Calculated properties

* Fe2VO5 (P4122): r2SCAN+U formation energy -1.9 eV/atom
* HfNbS (P4/nmm): MS2 formation energy -1.0 eV/atom
* SnNbF6 (Cmce): HSE06+D3 formation energy -2.8 eV/atom
* KPbP (P63mc): r2SCAN+rVV10 formation energy -0.4 eV/atom
* PdScAlTe5 (No. 156): r2SCAN+rVV10 formation energy -0.7 eV/atom
* Mn4OsPd3 (No. 107): DFT-r2SCAN formation energy -0.2 eV/atom
* Co2HfSnO6 (P21/c): r2SCAN+U+rVV10 formation energy -2.2 eV/atom
* VWSn2 (No. 65): DFT-r2SCAN formation energy 0.1 eV/atom
* Bi2ZrO5 (No. 62): r2SCAN+rVV10 formation energy -2.2 eV/atom
* rock-salt ScN (Fm-3m): DFT-r2SCAN formation energy -2.2 eV/atom [measured: formation enthalpy -75 kcal/mol, or -1.63 eV/atom (298 K)]
* Ba2HfReN5 (Cmcm): DFT-r2SCAN formation energy -1.2 eV/atom
* KZr3F13 (No. 166): r2SCAN+rVV10 formation energy -4.0 eV/atom
* LiCa6NiMn2O12 (No. 155): DFT-r2SCAN formation energy -2.6 eV/atom
* Sn2O(SeO3) (No. 12): r2SCAN+rVV10 formation energy -1.1 eV/atom
* RhZn3As3 (No. 194): r2SCAN+rVV10 formation energy -0.1 eV/atom
* La4GdO7 (No. 8): DFT-r2SCAN formation energy -3.5 eV/atom
* MgMoF8 (No. 147): r2SCAN+rVV10 formation energy -3.0 eV/atom
* ZnGeF4 (No. 62): DFT-r2SCAN formation energy -2.4 eV/atom
* SrScBrO6 (No. 149): DFT-r2SCAN formation energy -1.6 eV/atom
* NaV3O6 (P21/c): DFT-r2SCAN formation energy -2.6 eV/atom
* NaMn2O3 (No. 162): r2SCAN+U formation energy -1.9 eV/atom
* Rh2Si2Se (No. 11): r2SCAN+rVV10 formation energy -0.7 eV/atom
* MgZr2SnO6 (No. 193): r2SCAN+rVV10 formation energy -2.9 eV/atom
* Mn2GeWO6 (No. 14): r2SCAN+U formation energy -1.9 eV/atom